Simulation summary

| Formula | Case | Functional | Remark | Shortest Co–Co bond [angstrom] | Co-Co bond length (max) [angstrom] | Bond length between surface Co and adsorbate Cl [angstrom] |
|---|---|---|---|---|---|---|
| uncovered (0001) face of cobalt | surface Co atom (bonded to 9 Co, and to Cl of the adsorbate; 0.1 Å above the adsorbate-free surface's top heavy atom; one of 8 alike) beside the adsorbed product of the step TaCl5 → TaCl4* + Cl*, adsorbed at an areal density of 1.19/nm² | r²SCAN+rVV10 | the product may have lower forms | 2.41 | 2.48 | 2.57 |